First-principles data

RuRh2Zn (space group Cmmm, #65)
functional: HSE06
formation energy from the elements: -0.09 eV atom⁻¹

Ca2ScAg3 (space group P4/mmm)
functional: LDA
theoretical E_gap: 0.00 eV

Ba4PI2Br3 (space group Cm)
functional: PBEsol
bulk modulus K: 16 GPa

TiPt2Ni (space group P4/mmm, #123)
functional: PBEsol+DMFT
largest screened d-shell local moment in the paramagnetic phase: 0.091 μB
largest instantaneous d-electron local moment: 1.567 μB
quasiparticle mass enhancement 1/Z: 1.190

Ni2SnO4 (space group Fd-3m, #227)
functional: PBEsol+U
remark: not the ground state
reciprocal of the direction-averaged inverse hole effective mass: 1.651 m₀
max. atomic spin moment m_s: 1.786 μB

CaAg2GeS4 (space group I222)
functional: PBEsol
cell volume per atom: 21.0 Å^3/atom

TaNb4CN4 (space group P3m1, #156)
functional: r2SCAN
D(E) averaged from about 0.2 eV below to about 0.2 eV above E_F: 0.287 states/eV per atom

BaAu2Sn (space group R-3m, #166)
functional: SevenNet-0 (machine-learned potential)
remark: without LO-TO splitting
highest optical phonon frequency at Γ: 78 cm⁻¹

Cu2CdSnTeS3 (space group Cm)
functional: r2SCAN
theoretical E_gap: 0.17 eV

pyrite-type SiN2
functional: evGW0@PBEsol
theoretical E_gap: 6.78 eV

KAlSeTe (space group I212121, #24)
functional: PBEsol+D3
CBM effective mass: 0.23 m₀

Cs3AuO (space group Pm-3m)
functional: LDA
formation energy from the elements: -0.75 eV atom⁻¹

In2GaAlN4 (space group R3m, #160)
functional: vdW-DF3-opt2
theoretical minimum direct band gap: 0.451 eV

CdAs2 (space group I4122), +1.6% uniaxial strain along [001], other dimensions held
functional: r2SCAN
remark: without LO-TO splitting
highest optical phonon frequency at Γ: 252 cm⁻¹

AgIn5Se8 (space group P-42m, #111)
functional: PET-MAD-S 1.6 (machine-learned potential)
mean phonon thermal conductivity κ_ph at a temperature of 300 K: 1.963 W m-1 K-1
lattice contribution to the thermal conductivity normal to the c axis at 300 K: 2.429 W m-1 K-1
lattice contribution to the c-axis thermal conductivity at 300 K: 1.030 W m-1 K-1
mean phonon thermal conductivity κ_ph at 300 K, excluding phonon-isotope scattering: 1.978 W m-1 K-1

Y3LuSb2Te2 (space group Cm, #8)
functional: PBEsol
D(E) averaged from about 0.4 eV below to about 0.4 eV above E_F: 0.398 states/eV per atom
isotropic shear modulus μ (Hill approximation): 36.34 GPa
Young's modulus (Voigt–Reuss–Hill average): 92.22 GPa
highest phonon frequency at q = 0 for the cell used in the calculation: 181.2 cm⁻¹
energy of mixing ΔE_mix (reference states: Y2SbTe and Lu2SbTe, both in space group R-3m): -0.175 meV per atom
ν_VRH: 0.269

TaNb2C3 (space group P4/nmm, #129)
functional: PBEsol
formation energy from the elements: -0.65 eV atom⁻¹

Sc2Zr2Si3GeAs4 (space group Fmm2, #42)
functional: PBEsol
transverse acoustic velocity v_T in polycrystalline form: 2.937 km/s
Debye temperature from elastic wave velocities: 373.7 K

Ti3Pt2CoAl3 (space group P-62m, #189)
functional: r2SCAN
remark: without LO-TO splitting
highest optical phonon frequency at Γ: 366 cm⁻¹

chalcopyrite-type ZnSiP2, [110] axis strained uniaxially by -2%
functional: HSE06
cell volume per atom: 18.8 Å^3/atom

Pd2RhIn3 (space group P-3m1)
functional: HSE06
cell volume per atom: 17.1 Å^3/atom

MgZnSSe (space group P63mc)
functional: LDA
theoretical E_gap: 1.95 eV

Cr2Mn3Al (space group P4/mmm, #123), P = 20 GPa
functional: r2SCAN
frequency of the lowest Γ-point optical mode (negative values denote imaginary frequencies): 162.0 cm⁻¹

TaW4 (space group I4/mmm, #139)
functional: r2SCAN
bulk resistivity × MFP, c direction: 13.70 10⁻¹⁶ Ω m²